DFT results

DFT-r2SCAN predicts that the 197Au Mössbauer spectrum of Hf4AuSi4 (C2/m) has a quadrupole splitting ΔE_Q of Au of -1.21 mm/s, a zz component of the Au electric-field-gradient tensor in its principal axis system of -10.2 ×10²¹ V/m² and a quadrupole asymmetry parameter for gold of 0.88.